Computed values

compound & symmetry & system & functional & remark & result \\
\hline
stannite Cu2HgSiTe4 & I-42m & at 3 GPa & r2SCAN0 & - & calculated lowest direct bandgap 1.762 eV \\
vanadium tungsten silicide (V$_{2}$WSi$_{6}$) & C222 & uniaxial [001] strain of +2%, laterally clamped & r2SCAN & - & DOS within ~0.2 eV of E$_{F}$ 0.471 states/eV per atom; axial stress under uniaxial loading (tensile positive) 8.566 GPa \\
TiSe$_{2}$ (titanium diselenide) & P6$_{3}$/mmc & - & TM & doubtful: it includes the strain energy of another functional's geometry & enthalpy of formation -1.05 eV atom⁻¹ \\
MnSe (manganese selenide) & P6$_{3}$/mmc & magnetic ordering: 90° spiral & PBEsol & - & avg. NN distance r$_{NN}$ 2.589 Å \\